Simulation summary

r²SCAN run on LuRhO3 [Pnma], (112) surface, on: cation (remark: with the H2O split) finished: H2O adsorption energy at a metal or metalloid cation site = -2.77 eV, E_ads(H2O) − E_ads(NH3) on a metal or metalloid ion = -0.71 eV
r²SCAN run on BiSiAsO6 [P312], (10-11) surface plane finished: surface formation energy = 0.9 J m-2